* monoclinic Co1 O6 Pd1 Y2 (space group No. 14): r²SCAN+U heat capacity per unit mass at constant volume and 298 K 0.447 J/g·K
* monoclinic silica (space group No. 9): r2SCAN heat capacity per unit mass at constant volume and 298 K 0.736 J/g·K
* orthorhombic C$_{2}$H$_{6}$N$_{4}$O$_{4}$PRb (space group No. 43): r²SCAN+rVV10 heat capacity per unit mass at constant volume and 298 K 0.782 J/g·K
* monoclinic Cu2 In2 S3 Te1 (space group No. 5): r2SCAN heat capacity per unit mass at constant volume and 298 K 0.321 J/g·K